First-principles data

La3Cu2Ga4 in No. 8
functional: r²SCAN
number of 4s electrons per gallium atom in filled states: 1.1
barycentre of the filled part of the Ga 4s band referenced to the Fermi energy: -6.27 eV
number of 4p electrons per gallium atom in filled states: 2.2
barycentre of the filled part of the Ga 4p band referenced to the Fermi energy: -2.15 eV

K2BiMoO4(PO4) in No. 73
functional: r²SCAN
number of 4d electrons per molybdenum atom in filled states: 3.5
VBM-referenced center of mass of the occupied Mo 4d partial DOS: -3.73 eV
number of 3p electrons per phosphorus atom in filled states: 1.0
VBM-referenced center of mass of the occupied P 3p partial DOS: -4.78 eV
number of 2p electrons per oxygen atom in filled states: 4.9
VBM-referenced center of mass of the occupied O 2p partial DOS: -2.29 eV

C6H16AuBF4N4 in No. 15
functional: r2SCAN+rVV10
number of 2p electrons per nitrogen atom in filled states: 3.5
VBM-referenced center of mass of the occupied N 2p partial DOS: -5.94 eV
number of 1s electrons per hydrogen atom in filled states: 0.6
VBM-referenced center of mass of the occupied H 1s partial DOS: -6.25 eV
number of 5d electrons per gold atom in filled states: 9.5
VBM-referenced center of mass of the occupied Au 5d partial DOS: -2.62 eV

MgAg2Zn in Fm-3m
functional: r²SCAN
number of 4d electrons per silver atom in filled states: 9.9
barycentre of the filled part of the Ag 4d band referenced to the Fermi energy: -5.39 eV
number of 3d electrons per zinc atom in filled states: 10
barycentre of the filled part of the Zn 3d band referenced to the Fermi energy: -7.65 eV